formula, symmetry, system, method, remark, result
Pb₃Si, P4̄m2, -, PET-OMAD-S (machine-learned potential), -, elastic constant C44 15.01 GPa; Poisson's ratio (Hill average) 0.362; longitudinal speed of sound in a polycrystal 2.545 km/s; transverse speed of sound in a polycrystal 1.184 km/s; elastic Debye temperature 121.0 K
HfRuMoN3, I4mm, at 8 GPa, PW91, -, density of states within about 0.2 eV of the Fermi level 0.802 states/eV per atom
LuYO3, P3m1, on the lattice of LaYO3, PBE, -, theoretical smallest direct gap 3.442 eV
cubic perovskite BaMoO3, Pm-3m, -, rev-vdW-DF2, "doubtful: the k-mesh, or the interpolation on it, may be too coarse", density of states within about 0.2 eV of the Fermi level 0.393 states/eV per atom
Cu₂AuIn₂, P3m1, -, r2SCAN, -, density of states within about 0.2 eV of the Fermi level 0.242 states/eV per atom
ScAl₃O₆, R3, -, PBEsol, -, bulk modulus 219 GPa
MgCuZnO3, P3m1, -, MACE-MPA-0 (machine-learned potential), -, elastic constant C44 25.49 GPa
orthorhombic Ag₂SO₄, -, ε_biax = -2% in the (100) plane, r2SCAN, -, longest distance from S to its first shell of neighbours 1.483 Å; strain normal to the (100) plane 3.384 %
AgCuCl₂, P4̄m2, -, PBE+D3(BJ), doubtful, lattice constant c 3.938 Å
Cd₃S₂Se, P3m1, ε_biax = +1.5% in the (0001) plane, Stillinger-Weber (force field), -, volume 26.3 Å³/atom
ordered InGa₀.₅Al₀.₅O₃, R3, ε_biax = +1.2% in the (0001) plane, PBEsol, -, "energy relative to the unstrained cell 3.634 meV/atom; mean in-plane stress, positive in tension 4.665 GPa"
NaCl-type CsCl, -, -, rSCAN, -, mean electron effective mass 0.42 m_e